Simulation summary

## (2×1)-reconstructed Si(100) carrying one F on every dimer atom, etch step (*Ge)(*Si)SiF2 + F(g) → (*Ge)SiF3 + *Si• (F• breaking the Si-Si back bond; once the site has reacted with 1 F2; Ge in place of one of the site's Si neighbours), 1.18 nm² supercell
r²SCAN+rVV10 results
remark: the path was followed in a higher electronic state
bond length of the newly formed Si–F bond in the product state: 1.58 Å